Within DFT (PBE), the (010) surface of PdNiGeSi (space group #26) (t_film = 18.2 Å) is found to have a mean nearest-neighbor separation of 2.374 Å, an extent of the slab's atomic coordinates along the surface normal of 16.85 Å and a minimum nearest-neighbour distance of 2.334 Å.
Within DFT (PBEsol), the (110) surface of rock salt CsF (t_film = 8.5 Å) is found to have a mean nearest-neighbor separation of 2.804 Å, an extent of the slab's atomic coordinates along the surface normal of 6.324 Å and a minimum nearest-neighbour distance of 2.803 Å.
Within DFT (PBE), the (10-11) surface of GaAlO3 (space group R-3) (8.1 Å film) is found to have a mean nearest-neighbor separation of 1.818 Å, an extent of the slab's atomic coordinates along the surface normal of 7.982 Å and a minimum nearest-neighbour distance of 1.745 Å.
The (100) surface of PtPdSi2 (space group #31) (t_film = 3.5 Å) was studied in DFT (PBEsol), where its mean nearest-neighbor separation equals 2.406 Å, its extent of the slab's atomic coordinates along the surface normal equals 2.541 Å and its minimum nearest-neighbour distance equals 2.406 Å.
The (010) surface of FeNiB2 (space group Amm2) (7.1 Å film) was studied in DFT (PBEsol), where its mean nearest-neighbor separation equals 1.924 Å, its extent of the slab's atomic coordinates along the surface normal equals 5.669 Å and its minimum nearest-neighbour distance equals 1.754 Å.
Within DFT (PBE), the (11-20) surface of MgZn3O4 (space group #156) (t_film = 6.6 Å) is found to have a mean nearest-neighbor separation of 1.927 Å, an extent of the slab's atomic coordinates along the surface normal of 5.002 Å and a minimum nearest-neighbour distance of 1.877 Å.
The (11-20) surface of CrHf2CN2 (space group #156) (t_film = 7.9 Å) was studied in DFT (PBEsol), where its mean nearest-neighbor separation equals 2.046 Å, its extent of the slab's atomic coordinates along the surface normal equals 6.270 Å and its minimum nearest-neighbour distance equals 1.839 Å.
Within DFT (PBEsol), the (100) surface of In2Al3P5 (space group #44) (t_film = 4.0 Å) is found to have a mean nearest-neighbor separation of 2.338 Å, an extent of the slab's atomic coordinates along the surface normal of 2.551 Å and a minimum nearest-neighbour distance of 2.294 Å.
Within DFT (PBEsol), the (11-20) surface of LiYS2 (space group R-3m) (7.7 Å film) is found to have a mean nearest-neighbor separation of 2.483 Å, an extent of the slab's atomic coordinates along the surface normal of 5.903 Å and a minimum nearest-neighbour distance of 2.409 Å.
The (110) surface of L10 NiFe (space group P4/mmm) (3.5 Å film) was studied in DFT (PBEsol), where its mean nearest-neighbor separation equals 2.392 Å, its extent of the slab's atomic coordinates along the surface normal equals 1.687 Å and its minimum nearest-neighbour distance equals 2.373 Å.
A (001) film of HfO2 (about 8 Å thick, with W for the outermost Hf) was studied in DFT (PBEsol), where its mean nearest-neighbor separation equals 1.930 Å, its distance between the outermost atomic planes equals 6.154 Å and its substituent–host nearest-neighbor distance in the film equals 1.859 Å.
Within r2SCAN meta-GGA, the (100) surface of ThGaSi (space group #119) (t_film = 6.2 Å) is found to have a mean nearest-neighbor separation of 2.649 Å, an extent of the slab's atomic coordinates along the surface normal of 4.651 Å and a minimum nearest-neighbour distance of 2.362 Å.
The (100) surface of MgCdHg3S5 (space group #44) (t_film = 6.2 Å) was studied in r2SCAN meta-GGA, where its mean nearest-neighbor separation equals 2.476 Å, its extent of the slab's atomic coordinates along the surface normal equals 4.540 Å and its minimum nearest-neighbour distance equals 2.377 Å.
The (100) surface of TiSe (space group Pnma) (16.0 Å film) was studied in DFT (PBEsol) (remark: doubtful: the cells may differ in a second way, such as a distortion that only some of them made, so their differences needn't come from the stated change), where its mean nearest-neighbor separation equals 2.530 Å, its extent of the slab's atomic coordinates along the surface normal equals 15.67 Å and its minimum nearest-neighbour distance equals 2.493 Å.
The (001) surface of beta-MoGe2 (space group #139) (t_film = 8.2 Å) was studied in DFT (PBEsol), where its mean nearest-neighbor separation equals 2.649 Å, its extent of the slab's atomic coordinates along the surface normal equals 6.728 Å and its minimum nearest-neighbour distance equals 2.643 Å.
Within DFT (PBEsol), the (110) surface of MnCuCdAl (space group #99) (t_film = 6.0 Å) is found to have a mean nearest-neighbor separation of 2.564 Å, an extent of the slab's atomic coordinates along the surface normal of 4.340 Å and a minimum nearest-neighbour distance of 2.453 Å.
Within DFT-LDA, the (11-20) surface of beta-Nb2N (t_film = 7.8 Å) is found to have a mean nearest-neighbor separation of 2.085 Å, an extent of the slab's atomic coordinates along the surface normal of 6.513 Å and a minimum nearest-neighbour distance of 2.051 Å.
Within DFT (PBEsol), the (100) surface of body-centered tetragonal In (t_film = 6.7 Å) is found to have a mean nearest-neighbor separation of 3.196 Å and an extent of the slab's atomic coordinates along the surface normal of 4.824 Å.
The (11-20) surface of Al2PAs (space group #160) (t_film = 5.9 Å) was studied in DFT (PBEsol), where its mean nearest-neighbor separation equals 2.372 Å, its extent of the slab's atomic coordinates along the surface normal equals 4.494 Å and its minimum nearest-neighbour distance equals 2.326 Å.
The (0001) surface of In3Sr (space group P63/mmc) (10.0 Å film) was studied in DFT (PBEsol), where its mean nearest-neighbor separation equals 3.190 Å, its extent of the slab's atomic coordinates along the surface normal equals 7.721 Å and its minimum nearest-neighbour distance equals 3.138 Å.
The (001) surface of ZrSi2-type HfSi2 (t_film = 9.1 Å) was studied in DFT (PBEsol), where its mean nearest-neighbor separation equals 2.526 Å, its extent of the slab's atomic coordinates along the surface normal equals 7.551 Å and its minimum nearest-neighbour distance equals 2.376 Å.
The (001) surface of Mo2C (space group Pbcn) (5.2 Å film) was studied in DFT (PBEsol), where its mean nearest-neighbor separation equals 2.054 Å, its extent of the slab's atomic coordinates along the surface normal equals 3.739 Å and its minimum nearest-neighbour distance equals 2.052 Å.
A slab model of the (0001) surface of Si3N4 (about 7 Å thick, with phosphorus in place of the outermost nitrogen) was studied in DFT (PBEsol), where its mean nearest-neighbor separation equals 1.713 Å, its distance between the outermost atomic planes equals 8.106 Å and its substituent–host nearest-neighbor distance in the film equals 2.255 Å.
Within DFT (PBEsol), the (11-20) surface of InGaN2 (space group #160) (t_film = 5.0 Å) is found to have a mean nearest-neighbor separation of 1.933 Å, an extent of the slab's atomic coordinates along the surface normal of 3.659 Å and a minimum nearest-neighbour distance of 1.852 Å.